First-principles data

r2SCAN predicts that Fe3TlNa2O6 (P1, no. 1) has a volume of 15.9 Å³/atom. r2SCAN+rVV10 predicts that Cs7SbTe (F-43m) has a volume of 95.7 Å³/atom. HSE06 predicts that FeAsTe (P2_1/c, no. 14) has a computed direct band gap of 0.48 eV. r2SCAN+rVV10 gives Cu2NaKO4 (Pmmn, no. 59) a calculated density of 3.64 g/cm3, an energy relative to competing phases of 23 meV/atom and an energy of cohesion of 3.87 eV per atom. r2SCAN+D4 predicts that WHgTe2 (P-6m2, no. 187) has a volume of 27.2 Å³/atom. r2SCAN gives MgP2O6 (I-42m, no. 121) a volume of 19.5 Å³/atom. r2SCAN predicts that BAsH2 (P2_13, no. 198) has a formation enthalpy of -0.01 eV per atom. r2SCAN+U predicts that Mn2Cl5 (P2_1, no. 4) has a max. atomic moment of 4.43 μB, a μ_0M of 0.00 T and a magnetic energy difference ΔE = E_other − E_FM (lowest-energy other order) of -6 meV per magnetic atom.